First-principles data

## amorphous oxide with a metal composition of In:Ga:Zn = 1:2:1, O atom (bonded to 1 In and 2 Ga; 3.91 Å from the defect) at interstitial H (charge +1; as a hydroxyl; nearest metals Zn at 2.4 Å, In at 2.6 Å, In at 2.6 Å, Ga at 2.9 Å and Ga at 3.0 Å)
LAK on r2SCAN geometries results
remark: such values missed their lab check; a learned potential made the glass
quadrupole coupling C_Q of ¹⁷O: 4.77 MHz

## free-standing (010) slab of polar orthorhombic (Pca21) Hf0.5Zr0.5O2 with 6 cation layers, [001] polar axis, layer-by-layer Hf/Zr ordering, biaxial strain ε = +1.5%, adsorbate-free
one-shot HSE06 on r2SCAN+rVV10 orbitals and geometries results
remark: not checked against measurements
energy of the equally strained crystal that it was cut from relative to the bulk monoclinic (P21/c) phase without strain: 84.4 meV per cation

## Si(CH3)3* → Si(CH3)2* + CH3* on Cu(111)
optB88-vdW//rev-vdW-DF2 results
remark: not checked against measurements
reaction energy (each species adsorbed separately): 0.91 eV

## aqueous-phase Si–C bond cleavage by H2O in Si(OH)F2-CH2SiH3 (SiC or SiCO cluster model), associative reaction in pure water with 3 more waters included explicitly
LC-ωPBE-D3(BJ)/SMD//B3LYP-D4 results
remark: this method missed its lab check; in ωB97M-V/SMD it lies below a neighboring minimum, so is no barrier from that side
Gibbs energy of the first transition state relative to the separated reactants (Si-O forms, 25 °C): 37.5 kJ/mol

## bixbyite In2O3 (Ia-3), interstitial O next to interstitial O, charge +1, spin 1/2, about C1 symmetry
HSE06 results
net spin on all the In atoms: 0.00 electrons
net spin on all the O atoms: 1.00 electrons

## β-Si3N4 (P63/m), Au_i defect, total magnetic moment 1 μB for q = -2 and 0 μB for q = -3
HISS results
remark: one charge is never the lowest (negative U); this method missed its lab check
transition level above valence band (-2/-3): 5.66 eV
transition level below conduction band (-2/-3): 0.96 eV

## gas-phase electron-impact dissociative ionization NiOF + e⁻ → F⁺ + NiO + 2e⁻
CCSD(T)//ωB97X-D3(BJ) results
remark: not checked against measurements; some of this molecule's thresholds have a large triples correction
thermochemical threshold energy at 0 K: 21.89 eV

## ZnMe2 adsorbed on a free monolayer of MoS2, coverage 0.72 per nm², intact
rev-vdW-DF2//r2SCAN+rVV10 results
remark: not checked against measurements
adsorption energy (negative if bound): -0.31 eV

## gas-phase dissociative ionization e⁻ + GeH3Ph → GeH3⁺ + Ph + 2 e⁻
ωB97M-V//ωB97X-D3(BJ) results
remark: not checked against measurements
thermochemical threshold energy at 0 K: 11.61 eV

## an isolated pair of neutral Ne and Cs atoms, lowest electronic state found, head-on collision, by centre-of-mass energy
scalar-relativistic MP2 results
remark: not checked against measurements
distance of closest approach (at 1 eV): 2.294 Å
distance of closest approach (at 3 eV): 1.987 Å
distance of closest approach (at 10 eV): 1.636 Å
distance of closest approach (at 30 eV): 1.300 Å
distance of closest approach (at 100 eV): 0.990 Å
distance of closest approach (at 300 eV): 0.755 Å

## (001)-(2×1) surface of Si, clean away from the reaction site, reaction H* + H* → H2(g) (recombinative desorption) at neighbouring atoms of two dimers in one row (Si-H and C-H), surface cell area 2.36 nm²
rev-vdW-DF2//r2SCAN+rVV10 results
remark: r2SCAN+rVV10 missed its lab check on barriers; a state with two lone dangling bonds may have a lower, spin-polarized form
activation barrier: 2.47 eV
reverse barrier (from the adsorbed products): 0.91 eV

## amorphous oxide with a metal composition of In:Ga:Zn = 5:1:3, O atom (bonded to 3 In and 1 Zn; 3.21 Å from the defect) at an O vacancy holding two H (charge 0; as two H on metals; the missing O was bonded to 2 In and 1 Zn; nearest metals In at 2.1 Å, In at 2.1 Å, Zn at 2.2 Å, In at 3.2 Å and Zn at 3.2 Å)
LAK on r2SCAN geometries results
remark: such values missed their lab check; a learned potential made the glass
quadrupole coupling C_Q of ¹⁷O: 3.07 MHz